Simulation summary

With r2SCAN+rVV10, we obtain for a substrate-free Hf0.5Zr0.5O2 film 6 cation layers thick, cut parallel to the (110) plane of the tetragonal P42/nmc crystal (indices in the a, b, c = 3.6, 3.6, 5.2 Å setting, Hf/Zr alternating plane by plane, after adsorption of 2 H2O per side per 26 Å² cell) (remark: not checked against measurements; it may have no barrier to the lower form; only metastable) a surface stress along the 5.06 Å cell edge (tensile positive) of -0.88 N/m, a surface stress f_⊥ (perpendicular to the 5.06 Å cell edge, positive for tension) of 0.23 N/m and a magnitude of the surface stress f_xy (x along the 5.06 Å cell edge) of 0.01 N/m.
Calculations on a slab model of the orthorhombic Pca21 ZrO2 (001) surface (free-standing, 6 cation layers) (polarization along c, 1 NH2⁻ adsorbed on the positive surface and 1 H⁺ on the negative surface per 27 Å² cell) with r2SCAN+rVV10 (remark: not checked against measurements) yield a surface stress along the 5.06 Å cell edge (tensile positive) of 1.67 N/m, a surface stress f_⊥ (perpendicular to the 5.06 Å cell edge, positive for tension) of -0.76 N/m and a magnitude of the surface stress f_xy (x along the 5.06 Å cell edge) of 2.22 N/m.